Simulation summary

When thorium dodecaboride [Fm3̄m, #225] (under 2.5 GPa) is calculated with DFT (PBEsol), the mean atomic volume is 8.2 A^3/atom.
We ran DFT (PBE) on lithium indate [P4/nmm, #129] (under biaxial strain of +1.5% in the (001) plane) and found that its calculated min. direct gap is 1.313 eV.
We ran HSEsol on GeSc₄Te₇ [P3̄m1, #164] (under biaxial strain of -0.8% in the (0001) plane) and found that its calculated min. direct gap is 1.826 eV.
When Mg₆ZnS₇ [R3̄m, #166] is calculated with WC, the electron effective mass is 0.39 m_e.
When Ta2WMoS8 [Pmm2] (+1.6% uniaxial strain along [100]) is calculated with PBE+D3(BJ), the mean atomic volume is 18.3 A^3/atom.
When ThTi2O6 [C2/m] is calculated with LAK (remark: doubtful), the electron effective mass is 2.04 m_e.
We ran DFT (PBEsol) on Sc2InGaO6 [R3] (-3.6% biaxial strain in the (0001) plane) (remark: doubtful) and found that its energy relative to the unstrained structure is 34.58 meV/atom.
When Ca₂In₃As₃ [P4mm, #99] (uniaxial strain ε = -1% along [110]) is calculated with DFT-LDA, the density of states within about 0.2 eV of the Fermi energy is 0.280 states/eV per atom.